Computed values

[r²SCAN] Ir2GaAl (P4/mmm): orbital-resolved DOS at E_F for Ir 5d (eV⁻¹ per Ir atom) = 0.36, orbital-resolved DOS at E_F for Ga 4s (eV⁻¹ per Ga atom) = 0.035, orbital-resolved DOS at E_F for Ga 4p (eV⁻¹ per Ga atom) = 0.079, orbital-resolved DOS at E_F for Al 3p (eV⁻¹ per Al atom) = 0.074
[r²SCAN] Ti3Mn2Pd (P4/mmm): orbital-resolved DOS at E_F for Ti 3d (eV⁻¹ per Ti atom) = 0.22, orbital-resolved DOS at E_F for Mn 3d (eV⁻¹ per Mn atom) = 0.17, orbital-resolved DOS at E_F for Pd 4d (eV⁻¹ per Pd atom) = 0.092
[r²SCAN] Y₂SbO₂ (#139): orbital-resolved DOS at E_F for Y 4d (eV⁻¹ per Y atom) = 0.051, orbital-resolved DOS at E_F for Sb 5s (eV⁻¹ per Sb atom) = 0.018, orbital-resolved DOS at E_F for Sb 5p (eV⁻¹ per Sb atom) = 0.47, orbital-resolved DOS at E_F for O 2p (eV⁻¹ per O atom) = 0.011
[r²SCAN] Zr₄BN₂ (#63): orbital-resolved DOS at E_F for Zr 4d (eV⁻¹ per Zr atom) = 0.43, orbital-resolved DOS at E_F for B 2p (eV⁻¹ per B atom) = 0.12, orbital-resolved DOS at E_F for N 2p (eV⁻¹ per N atom) = 0.069
[r²SCAN] Sr2Ca3Ga4 (P21/c): orbital-resolved DOS at E_F for Sr 4d (eV⁻¹ per Sr atom) = 0.62, orbital-resolved DOS at E_F for Ca 3d (eV⁻¹ per Ca atom) = 0.43, orbital-resolved DOS at E_F for Ga 4s (eV⁻¹ per Ga atom) = 0.010, orbital-resolved DOS at E_F for Ga 4p (eV⁻¹ per Ga atom) = 0.81
[r²SCAN] Ga₂Mn₆CN (#225): orbital-resolved DOS at E_F for Mn 3d (eV⁻¹ per Mn atom) = 0.37, orbital-resolved DOS at E_F for Ga 4s (eV⁻¹ per Ga atom) = 0.029, orbital-resolved DOS at E_F for Ga 4p (eV⁻¹ per Ga atom) = 0.099, orbital-resolved DOS at E_F for C 2p (eV⁻¹ per C atom) = 0.049, orbital-resolved DOS at E_F for N 2p (eV⁻¹ per N atom) = 0.024
[r²SCAN] Ag₂PdSc (#216): orbital-resolved DOS at E_F for Sc 3d (eV⁻¹ per Sc atom) = 0.90, orbital-resolved DOS at E_F for Pd 4d (eV⁻¹ per Pd atom) = 0.17, orbital-resolved DOS at E_F for Ag 4d (eV⁻¹ per Ag atom) = 0.043
[r²SCAN] ScZr2Ru (Immm): orbital-resolved DOS at E_F for Sc 3d (eV⁻¹ per Sc atom) = 0.43, orbital-resolved DOS at E_F for Zr 4d (eV⁻¹ per Zr atom) = 0.69, orbital-resolved DOS at E_F for Ru 4d (eV⁻¹ per Ru atom) = 0.23